{"formula": "θ-Al2O3", "case": "oxygen–aluminum divacancy (V_O–V_Al), charge 0, spin 1/2, on the Al site with 4 O at a mean 1.77 Å and the O site with 3 Al at a mean 1.83 Å, about Cs symmetry, nucleus: Al with 4 O at 1.73 to 1.80 Å, 3.37 Å from the atom with the most spin, mean of 2 alike", "xc": "r2SCAN on HSE06 geometries", "aluminum-27 nuclear quadrupole coupling eQV_zz/h [MHz]": 7.51, "N↑ − N↓ in the atom's Voronoi cell [electrons]": 0.000}
{"formula": "AlN", "case": "P replacing N (P_N), charge +3, spin 1/2, about C1 symmetry, nucleus: Al with 4 N at 1.87 to 1.91 Å, 4.98 Å from the atom with the most spin", "xc": "HSE", "remark": "a lower, rearranged state exists; the sign means little, as η is near 1", "aluminum-27 nuclear quadrupole coupling eQV_zz/h [MHz]": 3.41, "quadrupolar asymmetry parameter η_Q": 0.99}